Calculated properties

When the ligand transfer F* + Al(CH3)3 → CH3* + AlF(CH3)2, which hands CH3 to the added Al atom (originally bonded to 5 F; already with 2 CH3 in place of as many F) on α-AlF3(01-12) carrying one AlF3 adspecies (1.92 nm² slab cell) is calculated with RPBE//r2SCAN+rVV10 (remark: r2SCAN+rVV10 missed its lab check on barriers; a lower path may exist; other bonds change too; the saddle may be that of another motion), the activation barrier (from the adsorbed state) is 1.73 eV, the transition-state energy (relative to the separated reactants) is 1.13 eV and the reverse barrier (from the adsorbed products) is 1.10 eV.
We ran rev-vdW-DF2//r2SCAN+rVV10 on the reaction H2Se(g) → SeH* + H* (dissociative adsorption; SeH goes to the Ga atom and H to the P atom) at two bonded surface atoms (bare Ga and bare P) on clean GaP(110) (1.25 nm² cell) (remark: r2SCAN+rVV10 missed its lab check on barriers) and found that its activation barrier (from the adsorbed state) is 0.66 eV, its transition-state energy (relative to the separated reactants) is -0.26 eV and its reverse barrier is 1.04 eV.
When the etch step (*GeF)(*Si)2SiF + F(g) → (*Si)2SiF2 + *GeF• (F• breaking the Si-Ge dimer bond, from the Si side) on Si0.5Ge0.5(100)-(2×1) with one F per dimer atom (site Si initially bonded to F (1.59 Å), Si (2.35 Å), Si (2.36 Å) and Ge (2.47 Å), 1.22 nm² cell) is calculated with r2SCAN+rVV10 (remark: this method missed its lab check on barriers; no saddle was found; one random arrangement of the alloy; semilocal DFT tends to lower or remove radicals' barriers), the activation barrier (from the start of the path) is 0.00 eV.
We ran rev-vdW-DF2//r2SCAN+rVV10 on the etch step (*N)2(*NH)Si(OH) + HF(g) + H2O(g) → (*N)(*NH)SiF(OH) + *NH + H2O(g) (HF breaking the Si-N back bond (to *N), with H2O as the proton's relay) on β-Si3N4(0001) (OH: 6.0 nm⁻², NH: 6.0 nm⁻²) (A_cell = 1.50 nm²) (remark: r2SCAN+rVV10 missed its lab check on barriers; a higher saddle may lie on the way; the saddle covers only a later part of the step; the surface is metastable, as it has a lower form) and found that its activation barrier (from the adsorbed state) is 1.25 eV, its transition-state energy (relative to the separated reactants) is 0.07 eV and its overall barrier (largest rise from any state to a later one, desorption included) is 1.25 eV.
We ran RPBE//r2SCAN+rVV10 on the ligand transfer F* + GaCl3 → Cl* + GaFCl2, which hands Cl to a top Si atom (originally bonded to 3 O and 1 F) on α-cristobalite SiO2(101) with 4.9 F atoms per nm² (1.63 nm² slab cell) (remark: r2SCAN+rVV10 missed its lab check on barriers; a higher saddle may lie on the way) and found that its activation barrier (from the adsorbed state) is 1.32 eV, its transition-state energy (relative to the separated reactants) is 1.50 eV, its reverse barrier (from the adsorbed products) is 0.50 eV and its overall barrier (largest rise from any state to a later one, desorption included) is 1.50 eV.
When the etch step *WO + *F → WOF(g) (the W is an adatom, and takes F from the terrace) on W(110) with a terrace F coverage of 0.9 nm⁻² (1.13 nm² slab cell) is calculated with r2SCAN+rVV10 (remark: not checked against measurements; a higher saddle may lie on the way; the saddle may be that of another motion), the activation barrier is 0.30 eV and the reverse barrier (from the adsorbed products) is 1.24 eV.
We ran RPBE//r2SCAN+rVV10 on the ligand transfer F* + BCl3 → Cl* + BFCl2, which hands Cl to a top Sc atom (originally bonded to 5 F; already with 1 Cl in place of as many F) on fivefold site on the (100) surface of ScF3 (1.62 nm² slab cell) (remark: r2SCAN+rVV10 missed its lab check on barriers; a higher saddle may lie on the way; a lower path may exist; other bonds change too; the barrier may be largely the molecule's release from another site; the saddle covers only part of the step; the saddle may be that of another motion) and found that its activation barrier (from the adsorbed state) is 0.62 eV, its transition-state energy (relative to the separated reactants) is 0.49 eV and its reverse barrier (from an intermediate) is 0.46 eV.
We ran r2SCAN+rVV10 on the reaction SiH2Cl2(g) → SiH2Cl* + Cl* (dissociative adsorption; SiH2Cl goes to the Ga adatom and Cl to the Ga rest atom) at an adatom and the nearest rest atom (bare Ga and bare Ga) on Ga-adatom-stabilized clean GaN(0001)-(2×2) surface (in-plane supercell area 1.05 nm²) (remark: this method missed its lab check on barriers) and found that its activation barrier (from the adsorbed state) is 0.11 eV, its transition-state energy (relative to the separated reactants) is -0.55 eV and its overall barrier (largest rise from any state to a later one) is 0.11 eV.
When the reaction Ga(CH3)2* → GaCH3* + CH3* (decomposition of an adsorbed fragment; the group's CH3 moves to a surface In atom that is three or more bonds from its site, and its Ga atom bonds to a surface N atom that is two bonds from its site) at two bonded surface atoms (In-H and N-Ga(CH3)2) on otherwise unpassivated InN(10-10) surface (in-plane supercell area 1.61 nm²) is calculated with HSE06-D3(BJ)//r2SCAN+rVV10 (remark: r2SCAN+rVV10 missed its lab check on barriers), the activation barrier is 0.46 eV and the reverse barrier is 0.44 eV.
When the reaction O-H* + Cu(acac)2 → O-Cu(acac)* + Hacac (first ligand exchange) on hydroxylated monoclinic HfO2(-111), with 2.3 terminal OH and 2.3 bridging OH per nm² (1.31 nm² cell) is calculated with RPBE//r2SCAN+rVV10 (remark: r2SCAN+rVV10 missed its lab check on barriers; a higher saddle may lie on the way; a lower path may exist; crowded by its periodic images), the activation barrier (from the adsorbed state) is 1.34 eV, the transition-state energy (relative to the separated reactants) is 1.74 eV and the reverse barrier (from the adsorbed products) is 0.34 eV.
We ran RPBE//r2SCAN+rVV10 on the reaction N2H4 → NHNH2* + H* (dissociative adsorption) on bare monoclinic ZrO2(-111) (1.33 nm² cell) (remark: r2SCAN+rVV10 missed its lab check on barriers; a higher saddle may lie on the way) and found that its activation barrier (from the adsorbed state) is 0.87 eV, its transition-state energy (relative to the separated reactants) is 0.03 eV and its reverse barrier is 0.25 eV.
We ran rev-vdW-DF2 on r2SCAN+rVV10 geometries on the reaction W-O + H2S → W-SH + H-O of one molecule with one W-O bond in amorphous WO3 network (at the bond giving the lowest saddle point located) (remark: barely checked against measurements; a learned potential made the glass; its cells are open ones, with large voids; probably about 0.2 eV too low, to judge by coupled cluster on molecules; the search is unsure in glasses with a metal; the attacked bond doesn't fully break; includes the molecule's move from another atom, where it may react more easily) and found that its activation barrier (from the molecule's lowest state beside the bond) is 0.52 eV.
We ran RPBE//r2SCAN+rVV10 on the ligand transfer O* + CF4 → O-CF3* + F*, which hands F to a top Al atom (originally bonded to 3 O) on bare a-Al2O3 (1.11 nm² slab cell) (remark: not checked against measurements; one patch of a glass that a learned potential made) and found that its activation barrier (from the adsorbed state) is 1.48 eV, its transition-state energy (relative to the separated reactants) is 1.58 eV, its reverse barrier is 3.27 eV and its overall barrier (largest rise from any state to a later one) is 1.58 eV.
We ran rev-vdW-DF2//r2SCAN+rVV10 on the ligand transfer Cl* + SiI(CH3)3 → I* + SiCl(CH3)3, which hands I to a top Ni atom (originally bonded to 5 Cl) on (10-14) NiCl2 (1.44 nm² slab cell) (remark: r2SCAN+rVV10 missed its lab check on barriers) and found that its activation barrier (from the adsorbed state) is 0.96 eV, its transition-state energy (relative to the separated reactants) is 0.22 eV and its reverse barrier (from the adsorbed products) is 0.48 eV.
We ran r2SCAN+rVV10 on the reaction SiH2Cl* → SiH2* + Cl* (decomposition of an adsorbed fragment; the group's Cl moves to a surface Si atom that is three or more bonds from its site, and its Si atom bonds to a surface Si atom that is two bonds from its site) at the two atoms of one dimer (Si-SiH2Cl and Si-Cl) on otherwise clean Si(001)-2×1, strained by +1.5% in its plane (2.44 nm² cell) (remark: this method missed its lab check on barriers; a state with two lone dangling bonds may have a lower, spin-polarized form; the reference surface relaxed to a lower form) and found that its activation barrier is 0.67 eV and its reverse barrier is 1.31 eV.
When the reaction W(CO)5* → W(CO)4* + CO* (further dissociation; following W(CO)6 → W(CO)5* + CO*; the grafted W is bonded to three Al of the surface) on clean (111) surface of Al (in-plane supercell area 1.10 nm²) is calculated with rev-vdW-DF2//r2SCAN+rVV10 (remark: not checked against measurements), the activation barrier is 0.56 eV and the reverse barrier is 0.00 eV.